Calculated properties

low quartz (silicon(IV) oxide), pair made of B substituting for Si and S substituting for O (BSi–SO), charge +2, spin 1/2, about C1 symmetry, nucleus: O with 1 S at 1.58 Å and 1 Si at 1.74 Å, 1.58 Å from the atom with the most spin by HSE06 -> ¹⁷O A_iso -23.0 MHz, anisotropic part b of the ¹⁷O hyperfine interaction (A∥ = a_iso + 2b) -33.2 MHz, electric quadrupole interaction constant eQV_zz/h of O-17 -9.67 MHz, electric field gradient asymmetry parameter 0.21, integrated spin magnetization in the atom's Voronoi volume 0.181 electrons, local s-channel spin population (PAW-sphere projection) 0.004 electrons
Mn_2 cluster on the clean RuAl(110) surface, putative global minimum, unreacted with the surface by PBEsol (remark: the same calculation in r2SCAN+rVV10 missed its lab check) -> −E_form per atom of the adsorbed cluster, relative to isolated adatoms (positive = stable) 0.06 eV, dissociation energy for loss of one atom as an isolated adatom 0.12 eV, average binding energy per atom of the supported cluster, free-atom reference (positive = bound) 3.95 eV